First-principles data

At the r2SCAN level, Cs₂AcU₃O₁₂ in R3̄m, rhombohedral shows a states at the Fermi level per eV per atom of its element (Ac 6d) of 0.13, a states at the Fermi level per eV per atom of its element (Ac 5f) of 0.070, a states at the Fermi level per eV per atom of its element (U 6d) of 0.013, a states at the Fermi level per eV per atom of its element (U 5f) of 0.42 and a states at the Fermi level per eV per atom of its element (O 2p) of 0.58.
According to r2SCAN, Sm₃InN in Pm3̄m, cubic has a states at the Fermi level per eV per atom of its element (Sm 5d) of 0.56, a states at the Fermi level per eV per atom of its element (In 5s) of 0.00, a states at the Fermi level per eV per atom of its element (In 5p) of 0.012 and a states at the Fermi level per eV per atom of its element (N 2p) of 0.040.